Task: estimate the LAK + defect scattering theory result for C substituting for Si in an off-center position in trimolybdenum silicide [Pm-3n, cubic] (remark: not checked against measurements).
Answer: residual resistivity increase per at.% of defects, dilute limit 6.51 μΩ cm per at.%